First-principles data

We ran DFT (r2SCAN) on the point defect C_i in ordered Ge0.1875Si0.8125 (P1, no. 1) and found that its binding energy of one added C atom is -3.31 eV, its volume that one added C atom takes up is 8.0 Å³ and its change of the cell's net moment with one C atom added is 0.00 μB.

When the (211) surface of chalcopyrite AgGaS2 (I-42d) is calculated with DFT (r2SCAN), the surface energy is 0.56 J/m2.

When NbBi24Sb7Se48 (P1, no. 1) is calculated with r2SCAN+rVV10, the volume is 29.2 Å³/atom.

We ran DFT (r2SCAN) on the (101) surface of La2Pd5Cu5 (Pmmm) and found that its surface energy is 1.54 J/m2.

We ran DFT (r2SCAN) on the (011) surface plane of Co3B (cobalt boride) (Pnma, no. 62) and found that its surface energy is 2.69 J/m2.

When Y5Ir2O12 (yttrium iridium oxide) (C2/m, no. 12) is calculated with r2SCAN+rVV10, the energy of formation is -2.92 eV/atom.

When the point defect Va_Te[0] in Cd2SiTe4 (I-42m, no. 121) (Te-rich chemical potentials) is calculated with DFT (r2SCAN), the defect formation energy is 2.01 eV.

When the (21-30) surface plane of intermetallic HoOs2 (P6_3/mmc, no. 194) is calculated with DFT (r2SCAN), the surface energy is 2.42 J/m2.

We ran band alignment in G0W0 (on r2SCAN's bands) on the (001) surface plane of CaSn4Te5 (calcium tin telluride) (I4/mmm, no. 139) (against: InP) (remark: about 0.5 eV less on a face of like energy) and found that its barrier for electrons from InP by G0W0 is 0.67 eV.

We ran hybrid DFT (HSE06) on BaMg2O3 (barium magnesium oxide) (Immm, no. 71) and found that its theoretical band gap is 4.71 eV.

We ran DFT (r2SCAN) on a neutral Li vacancy in Li2Ag5Cd (Pbam) (Li-rich) and found that its defect formation energy is 1.24 eV.

When Na2Ni3O5 (sodium nickel oxide) (C2/m, no. 12) is calculated with r2SCAN+U (remark: the magnetic order is undecided), the largest atomic moment is 1.42 μB, the magnetisation is 0.24 T, the size of the spin polarisation at Fermi level is 100 % and the lead of parallel spins over the best other order is -30 meV per magnetic atom.

When Ca2MnPd7P3 (calcium manganese palladium phosphide) (I-4m2, no. 119) is calculated with DFT (r2SCAN), the energy of formation is -0.84 eV/atom.

When Li2TaO3 (lithium tantalum oxide) (Immm, no. 71) is calculated with r2SCAN+rVV10, the energy of formation is -2.61 eV/atom.

We ran DFT (r2SCAN) on HfCuGe (hafnium copper germanide) (I4/mmm, no. 139) and found that its energy of formation is -0.55 eV/atom.

When the (32-51) surface of PN5S3F2 (R3m) is calculated with r2SCAN+rVV10, the surface energy is 0.14 J/m2.

We ran DFT (r2SCAN) on Y3BiRu4O14 (yttrium bismuth ruthenium oxide) (R-3m, no. 166) and found that its shear modulus is 92 GPa and its Young's modulus is 239 GPa.

We ran the study of a defect (r2SCAN, along one configuration coordinate) on the point defect Ti_V in Ca7V3N9 (calcium vanadium nitride) (P2_1/m, no. 11) and found that its defect's Huang-Rhys factor is 5.1 and its room-temperature width of the acceptor's emission band is 0.38 eV.

We ran DFT (r2SCAN) on Hf2Ag (I4/mmm) and found that its density is 12.58 g/cm³, its energy above competing phases is -32 meV/atom, its cohesive energy is 5.30 eV/atom and its states at Fermi level is 0.37 per eV per atom.

When the (112) surface plane of Nb3Be2B4 (niobium beryllium boride) (C2/m, no. 12) is calculated with DFT (r2SCAN), the work function is 4.48 eV.

When MgSr2BaSi2O8 (P-3m1, no. 164) is calculated with r2SCAN+rVV10, the density is 4.77 g/cm³, the energy above competing phases is -24 meV/atom and the cohesive energy is 6.20 eV/atom.

When intermetallic Ca2Pd6Be (Fm-3m, no. 225) is calculated with DFT (r2SCAN), the net moment is 0.00 μB/atom.

We ran DFT (r2SCAN) on the (111) surface plane of intermetallic Ti6Ir7Al16 (Fm-3m, no. 225) and found that its adsorption energy of F by r2SCAN is -3.199 eV.

We ran r2SCAN+rVV10 on Ba(C3H2O3N3)2·2H2O (P-1, no. 2) and found that its energy of formation is -0.97 eV/atom.